First-principles data

According to DFT-PBEsol, rhombohedral ordered Mg0.2Cd0.2Zn0.6Te (R3m, no. 160) (remark: doubtful) has an ε∞ (isotropic average) of 8.230 and a zero-frequency electronic refractive index (directional average) of 2.869.

According to DFT-PBEsol, tetragonal copper titanium telluride Cu4TiTe4 (I-42m, no. 121) (+0.75% uniaxial deformation along [110]) (remark: doubtful) has an ε∞ (isotropic average) of 13.67 and a zero-frequency electronic refractive index (directional average) of 3.697.

According to EV93, monoclinic potassium calcium chloride K2CaCl4 (C2/m, no. 12) has an ε∞ (isotropic average) of 2.429 and a zero-frequency electronic refractive index (directional average) of 1.558.

At the DFT-PBEsol level, orthorhombic beryllium mercury zinc telluride BeHgZnTe3 (Imm2, no. 44) (remark: doubtful) shows an ε∞ (isotropic average) of 10.32 and a zero-frequency electronic refractive index (directional average) of 3.213.

According to HLE16, Ga3Al2N5 (Imm2) has an ε∞ (isotropic average) of 4.574 and a zero-frequency electronic refractive index (directional average) of 2.139.

According to r2SCAN+D3(BJ)-ATM, MgZnTe2 (Pmc21) (+2.4% biaxial strain in the (100) plane) has an ε∞ (isotropic average) of 6.189 and a zero-frequency electronic refractive index (directional average) of 2.488.

According to r2SCAN+D4, triclinic ordered Ga2Te1.5Se1.5 (P1, no. 1) (under an applied pressure of 8 GPa) has an ε∞ (isotropic average) of 9.346 and a zero-frequency electronic refractive index (directional average) of 3.057.

According to DFT-PBEsol, monoclinic ordered BeHgSe0.5S1.5 (Pm, no. 6) (remark: doubtful) has an ε∞ (isotropic average) of 7.822 and a zero-frequency electronic refractive index (directional average) of 2.797.